At the PBEsol on HSE06 geometries level, a Mg–Ca defect pair (Mg$_\text{Ga}$–Ca$_\text{Ga}$) in GaN (charge -1, spin 1/2, about Cs symmetry, nucleus: Ga with 4 N at 1.90 to 1.97 Å, 3.43 Å from the atom with the most spin, mean of 2 alike) shows a quadrupole coupling eQVzz/h of ⁶⁹Ga of -12.0 MHz and a net spin on the atom (in its Voronoi cell) of -0.001 electrons. At the PBEsol on HSE06 geometries level, an Ag dopant on a Ga site (Ag$_\text{Ga}$) in β-Ga$_2$O$_3$ (space group C2/m) (charge +1, spin 1/2, on the Ga site with 6 O at a mean 2.00 Å, about C1 symmetry, nucleus: Ga with 6 O at 1.91 to 2.13 Å, 1.95 Å from the atom with the most spin) shows a quadrupole coupling eQVzz/h of ⁶⁹Ga of 8.09 MHz and a net spin on the atom (in its Voronoi cell) of -0.001 electrons.